formula; system; method; remark; result
reaction of ZrCl₄ with SiH₄ to form Zr(SiH₃)Cl₃ and HCl in the gas phase; -; ωB97M-V//ωB97X-D3(BJ); not checked against measurements; "heat of reaction ΔH at 298 K 198.8 kJ mol⁻¹; reaction Gibbs free energy (T = 100 °C, p = 1 bar) 190.3 kJ mol⁻¹; reaction Gibbs free energy (T = 200 °C, p = 1 bar) 188.3 kJ mol⁻¹; reaction Gibbs free energy (T = 300 °C, p = 1 bar) 186.2 kJ mol⁻¹; reaction Gibbs free energy (T = 400 °C, p = 1 bar) 184.0 kJ mol⁻¹"
gaseous Fe(CO); name: carbonyliron; B2GP-PLYP-D3(BJ)//ωB97X-D3(BJ); "not checked against measurements; a ground state's spin is unsure; the neutral has a lower form"; "ionization energy without geometry relaxation 6.58 eV; EA_vert 0.69 eV; EA_adiab 0.72 eV"
fluorinated wurtzite ZnO(10-10) with 11.9 F/nm²; reaction ZnBr2* → Zn vacancy + ZnBr2(g) at a top Zn atom (originally bonded to 4 F and 1 O), 1.34 nm² cell; RPBE//r2SCAN+rVV10; "not checked against measurements; a state may be metastable; the surface is metastable, as it has a lower form"; desorption energy of the volatile etch product 0.71 eV
CCH₂CHCH(O)CHC* dissociation into CHCH(O)CHC* and CH₂C* on Ru(0001); -; rev-vdW-DF2; this method missed its lab check; Ea from the adsorbed reactant 0.67 eV
gaseous SiCl3(O2CH)⁻; doublet, anion of: trichloro(formato)silane; ωB97X-D3(BJ); -; "net atomic charge of silicon in the Hirshfeld scheme 0.23 e; minimum Hirshfeld atomic charge q(Cl) -0.32 e; most positive Hirshfeld charge on a single Cl atom -0.22 e; Hirshfeld charge on the formato ligand -0.38 e; integrated spin density on the Si atom (Hirshfeld partitioning) 0.54; least positive Hirshfeld spin population of any chlorine atom 0.05"
gas-phase reaction CrF → Cr + F; -; a collision-limit estimate on CCSD(T)//PBE0-D3(BJ); "not checked against measurements; a large T1 diagnostic"; "log10 k∞ (s⁻¹), upper bound, 200 °C -38.6; log10 k∞ (s⁻¹), upper bound, 300 °C -29.3; log10 k∞ (s⁻¹), upper bound, 400 °C -22.7"
amorphous multicomponent oxide with In, Ga and Zn cations in a mole ratio of 3:1:1; "O atom (bonded to 2 In, 1 Ga and 1 Zn; 2.24 Å from the defect) at an O vacancy (charge +2; the missing O was bonded to 2 In and 2 Zn; nearest metals Zn at 2.2 Å, In at 2.4 Å, In at 2.5 Å, Zn at 2.7 Å and Ga at 3.4 Å)"; r²SCAN; "not checked against measurements; a learned potential made the glass; without the cell's charged background, about 0.2 eV higher per unit of positive charge; with the core hole its sign may differ"; "O 1s BE shift (initial state only) vs. mean O BE of the defect-free film 0.23 eV; initial-state O 1s core-level shift (CLS) from the same atom's binding energy in the pristine structure -0.23 eV"
hydroxylated (0001) surface of α-Al₂O₃ with a bridging OH density of 15.3 nm⁻²; reaction O-H* + Zr(NEtMe)4 → O-Zr(NEtMe)3* + HNEtMe (first ligand exchange), 1.37 nm² cell; r2SCAN+rVV10; -; "Bader atomic charge Q(H) of the reacting atom in the transition-state structure 0.55 e; Bader atomic charge Q(Zr) of the reacting atom in the transition-state structure 2.44 e; Bader atomic charge Q(N) of the reacting atom in the transition-state structure -1.18 e"
initially bare TiN(100), then modified (N replaced by 3 F: 2.8 per nm²); recoil ejection of F from the surface, kick along the outward normal to the F atom, which has 2 F-Ti bonds to the surface and is outermost, 0.71 nm² cell at 0 K; r²SCAN; not checked against measurements; ΔE for removal of neutral F to infinity (all atoms frozen) 6.75 eV
H/Si(001)-(2×1) with one subsurface C atom under the active site; "reaction Si2H6(g) + H* → SiH3* + SiH4(g) (exchange with a surface group; the molecule's Si atom gives one of its own H atoms to the leaving group, and takes the surface's) at a surface Si atom, 2.36 nm² cell"; transition-state theory on HSE06-D3(BJ)//r2SCAN+rVV10; not checked against measurements; "log10[k(800 °C)/s⁻¹], starting from the adsorbed state 3.6; log10[k(1000 °C)/s⁻¹], starting from the adsorbed state 5.0"
CH₃C(CH₂)N on Mo(110); -; rev-vdW-DF2; -; "minimum adsorbate–surface C–Mo distance 2.22 Å; minimum adsorbate–surface H–Mo distance 2.07 Å; minimum adsorbate–surface N–Mo distance 2.06 Å; longest C–H bond in the adsorbed species 1.15 Å; maximum C-C bond length within the adsorbate 1.50 Å; intra-adsorbate C–N bond length 1.38 Å"
amorphous HfO₂ bearing 6.7 OH groups per square nanometer; intact adsorbed HCOOH, coverage 0.84 per nm²; r2SCAN on r2SCAN+rVV10 geometries; "one small patch, and a learned potential made the glass; at best metastable, as a reacted form is lower"; E_vac(with adsorbate) − E_vac(without adsorbate) -0.11 eV
the gas-phase reaction Ag(hfac)(PH3) → Ag(hfac) + PH3; hfac: hexafluoroacetylacetonato; a collision-limit estimate on CCSD(T)//PBE0-D3(BJ); not checked against measurements; "log10 k∞ (s⁻¹), upper bound, 200 °C 3.2; log10 k∞ (s⁻¹), upper bound, 300 °C 5.6; log10 k∞ (s⁻¹), upper bound, 400 °C 7.2"
gas-phase reaction Ge(dmap)2 → Ge(dmap) + dmap; dmap: 1-dimethylamino-2-propoxo; a collision-limit estimate on PBE0-D3(BJ); not checked against measurements; "log10 k∞ (s⁻¹), upper bound, 200 °C -19.5; log10 k∞ (s⁻¹), upper bound, 300 °C -12.3; log10 k∞ (s⁻¹), upper bound, 400 °C -7.3"
heavily doped GaAs (F-43m) with 3.7% substitution of As by Se ([Se] = 8.1×10²⁰ cm⁻³); periodic array of neutral dopants, at the undoped r2SCAN lattice, no spin-orbit coupling; r²SCAN; "the same calculation in HSE06 missed its lab check; the sampled k-points may miss some valleys"; "optical gap widening in a charged cell of the undoped host with as many extra electrons and a uniform positive background 0.814 eV; electron effective mass from the plasma frequency (undoped host in jellium, same n) 0.204 m0; unscreened plasma energy ħω_p of the undoped host at the same electron density in jellium 2.35 eV"
W native oxide, modeled as a-WO₃ with 4.1 OH/nm²; reaction Hf(MeCp)2Me(OMe) → Hf(MeCp)2(OMe)* + Me* (Hf(MeCp)2Me(OMe) = methoxo(methyl)bis(methylcyclopentadienyl)hafnium), 1.46 nm² cell; HSE06-D3(BJ)//r2SCAN+rVV10; "r2SCAN+rVV10 missed its lab check on barriers; a lower path may exist; one patch of a glass that a learned potential made"; "transition-state energy relative to the adsorbed state 1.34 eV; transition-state energy relative to the separated reactants -0.14 eV"
gaseous InH(NH3); name: amminehydridoindium; ωB97X-D3(BJ); -; "In(center)–H(ligand) distance 1.859 Å; d(In–N) 2.638 Å; θ(H–In–N) 78 deg"
a shorted capacitor of polar (Pca21) Hf0.5Zr0.5O2 (001) between W(110) electrodes; 8 cation planes thick, ordered alloy, bcc W strained to fit the film, abrupt single-domain model, polarization counted from cubic fluorite, with 1/2 O added for each outermost cation at its top interface, polarized away from the top interface; TASK on r2SCAN+rVV10 geometries; not checked against measurements; electron barrier shift ΔΦe at the upper interface (nonstoichiometric minus stoichiometric) 0.11 eV
a-InZnO (In:Zn = 1:1); "In atom (bonded to 5 O; 3.19 Å from the defect) at an O vacancy (charge 0; the missing O was bonded to 2 In and 1 Zn; nearest metals Zn at 1.7 Å, In at 1.7 Å, In at 2.1 Å, In at 3.2 Å and In at 3.4 Å)"; r²SCAN; "not checked against measurements; a learned potential made the glass; with the core hole its sign may differ"; "In 1s BE shift (initial state only) vs. mean In BE of the defect-free film 0.21 eV; initial-state In 1s core-level shift (CLS) from the same atom's binding energy in the pristine structure -0.08 eV"
the reaction CH3I* → CH3* + I* on Al-terminated θ-CuAl2(001); -; r2SCAN+rVV10//rev-vdW-DF2; not checked against measurements; reaction energy for separately adsorbed reactants and products -1.85 eV
amorphous InGaZnO4 of low density (5.53 g/cm³); "In atom (bonded to 4 O; 3.29 Å from the defect) at an O vacancy holding one H (charge -1; as H on metal; the missing O was bonded to 1 In, 1 Ga and 2 Zn; nearest metals Ga at 1.9 Å, Zn at 2.0 Å, In at 2.2 Å, Zn at 2.7 Å and Ga at 3.5 Å)"; HSE06 on r2SCAN geometries; "such values missed their lab check, which had only other elements; a learned potential made the glass; it may ionize in a larger cell; metals trap two of the electrons, and in HSE06 such forms are almost never as stable as charge +1"; quadrupole coupling constant C_Q of ¹¹⁵In -211 MHz
Al(111) clean surface; "reaction MoCl4* → MoCl3* + Cl* (further dissociation; following MoCl5 → MoCl4* + Cl*; the grafted Mo is bonded to four Al of the surface), 1.10 nm² cell"; rev-vdW-DF2//r2SCAN+rVV10; "not checked against measurements; a higher saddle may lie on the way; other bonds change too; the saddle covers only part of the step; the saddle may be that of another motion"; "activation energy 0.37 eV; activation energy for the back reaction 0.18 eV"
formation of the Si₂H₃⁺/H⁻ ion pair in electron collisions with free Si₂H₄ molecules; parent molecule: disilene; CCSD(T)//ωB97X-D3(BJ); not checked against measurements; Eth (thermochemical, 0 K) 10.18 eV
one sodium atom on an unsupported 1T-HfS₂ monolayer with two sulfur vacancies, one on each side, at the closest possible distance; -; HSE06+rVV10 on r2SCAN+rVV10 geometries; not checked against measurements; "penetration barrier through the sheet from the landing site 2.56 eV; Eb for penetration through the sheet, from the most stable site 2.47 eV"
second transition state in the aqueous cleavage of the Ge-O bond of Ge(GeH3)3-OH (a cluster model of germanium) by HF2⁻; "3 further explicit waters, etchant at 1 mol/L, associative path; at this point: H transfer"; B3LYP-D4/C-PCM; -; "Ge-O bond distance (bond to the leaving group) 2.220 Å; imaginary frequency magnitude 49 cm⁻¹"
aluminum nitride (AlN); point defect V_{Al}, charge -2, spin 1/2, about Cs symmetry, nucleus: N with 3 Al at 1.79 to 1.80 Å, 3.48 Å from the atom with the most spin, mean of 2 alike; r2SCAN on HSE06 geometries; -; "¹⁴N nuclear quadrupole coupling constant -0.40 MHz; N↑ − N↓ in the atom's Voronoi cell 0.052 electrons"
the reaction CCHCHCHCCH2CH2CO* + O* → CCHCHCHCCHCH2CO* + OH* on Rh(211); -; harmonic transition-state theory on optB88-vdW//rev-vdW-DF2; the same calculation in rev-vdW-DF2 missed its lab check on barriers; "log10 of the forward rate constant in s⁻¹ at 200 °C, per site at unit coverages -1.0; log10 of the forward rate constant in s⁻¹ at 300 °C, per site at unit coverages 1.3; log10 of the forward rate constant in s⁻¹ at 400 °C, per site at unit coverages 2.9; lg(k_rev/s⁻¹) at 300 °C, site-normalised, unit coverages -2.6"
Hf₀.₅Zr₀.₅O₂, tetragonal, S.G. P42/nmc, 6.25% of cation sites occupied by Ge; clamped to the polar phase's (001) plane at -3% biaxial strain, in its own lowest orientation, one quasi-random Hf15Zr15Ge2O64 cell; r2SCAN+rVV10; the tetragonal cell is distorted, and is tetragonal only on average; "unit-cell volume per cation site 32.85 Å3; mean biaxial stress (tension positive) -8.3 GPa"
rearranged form of amorphous SiO2 with OH, after replacing 4.1 OH per nm² by F; reaction OH(surface) + HF(g) → F(surface) + H2O(g), 1.45 nm² cell; (RPA+rSE)@PBEsol//r2SCAN+rVV10; "not checked against measurements; a rebuilt layer, which a real surface needn't reach; one patch of a glass that a learned potential made"; coverage-averaged reaction energy, 0 → this coverage -0.35 eV
the gas-phase dissociative ionization e⁻ + CF3CH=CHF → CF3CHCH⁺ + F + 2 e⁻; parent molecule: (E)-1,3,3,3-tetrafluoropropene; CCSD(T)//ωB97X-D3(BJ); -; Eth (thermochemical, 0 K) 14.60 eV
gas-phase dissociation MeCH=NH → HCNH + CH3; parent molecule: ethanimine; CCSD(T)//ωB97X-D3(BJ); not checked against measurements; BDE at 0 K 3.79 eV
gas-phase reaction NbHCl4 → NbCl3 + HCl; -; ωB97M(2)//PBE0-D3(BJ); not checked against measurements; heat of reaction at 298 K (ΔH, negative if exothermic) 159.4 kJ mol⁻¹